First-principles data

Calculations on the reaction O-H* + Ta(OEt)5 → O-Ta(OEt)4* + EtOH (first ligand exchange) on hydroxylated α-Al₂O₃(0001), with 15.3 bridging OH per nm² (in-plane supercell area of 1.37 nm²) with r2SCAN+rVV10 yield a change in the cell's outward dipole (after the step, with any gaseous product gone, from the surface before the step) of 0.41 e Å.